Simulation summary

With PBE with independent particles and HSE06's gap, where absorption reaches 1 per μm, we obtain for KICl2 (space group P63/mmc) (gap: HSE06, wavelength: 589, thickness: 500) an optical absorption edge taken at α = 1 μm⁻¹ of 4.15 eV.
Calculations on g-C3N4 (space group P-6m2) with r2SCAN+rVV10 with independent particles and HSE06's gap, where absorption reaches 1 per μm yield an optical absorption edge taken at α = 1 μm⁻¹ of 3.24 eV.
Calculations on MgIn₂Se₄ (magnesium indium selenide) (space group P2₁/m, No. 11) (gap: HSE06, wavelength: 1550, thickness: 500) with r2SCAN with independent particles and HSE06's gap, where absorption reaches 1 per μm yield an optical absorption edge taken at α = 1 μm⁻¹ of 2.01 eV.
With r2SCAN with independent particles and HSE06's gap, where absorption reaches 1 per μm, we obtain for Ba₂UO₂Br₂F₄ (space group I4/mmm, No. 139) (gap: HSE06, wavelength: 318, thickness: 500) an optical absorption edge taken at α = 1 μm⁻¹ of 3.83 eV.
With r2SCAN+rVV10 with independent particles and HSE06's gap, where absorption reaches 1 per μm, we obtain for rock-salt barium monoxide (space group Fm3̄m, No. 225) (gap: HSE06, wavelength: 589, thickness: 500) an optical absorption edge taken at α = 1 μm⁻¹ of 3.54 eV.
With r2SCAN with independent particles and HSE06's gap, where absorption reaches 1 per μm, we obtain for Hg₈Sb₃O₄F₁₅ (space group P1̄, No. 2) (remark: by direct transitions alone, 0.12 eV above the indirect gap) an optical absorption edge taken at α = 1 μm⁻¹ of 3.30 eV.
With r2SCAN with independent particles and G0W0's gap, where absorption reaches 1 per μm, we obtain for LaInO₂ (space group R3̄m, No. 166) an optical absorption edge taken at α = 1 μm⁻¹ of 2.36 eV.
With r2SCAN with independent particles and HSE06's gap, where absorption reaches 1 per μm, we obtain for AgI₃ (space group P6̄m2, No. 187) (gap: HSE06, wavelength: 589, thickness: 500) an optical absorption edge taken at α = 1 μm⁻¹ of 2.74 eV.
Calculations on LiICl₂ (space group R3̄m, No. 166) with r2SCAN+rVV10 with independent particles and HSE06's gap, where absorption reaches 1 per μm (remark: by direct transitions alone, 1.13 eV above the indirect gap) yield an optical absorption edge taken at α = 1 μm⁻¹ of 2.85 eV.
Calculations on RbKAsP₂ (space group Fmmm, No. 69) with r2SCAN+rVV10 with independent particles and HSE06's gap, where absorption reaches 1 per μm (remark: by direct transitions alone, 0.28 eV above the indirect gap) yield an optical absorption edge taken at α = 1 μm⁻¹ of 1.35 eV.
With r2SCAN with independent particles and HSE06's gap, where absorption reaches 1 per μm, we obtain for Sn₃O₂F₂ (space group P4̄2₁c, No. 114) (remark: by direct transitions alone, 0.27 eV above the indirect gap) an optical absorption edge taken at α = 1 μm⁻¹ of 3.91 eV.
With r2SCAN+rVV10 with independent particles and HSE06's gap, where absorption reaches 1 per μm, we obtain for K₂SnS₃ (potassium trithiostannate) (space group Cmc2₁, No. 36) (gap: HSE06, wavelength: 589, thickness: 500) an optical absorption edge taken at α = 1 μm⁻¹ of 2.63 eV.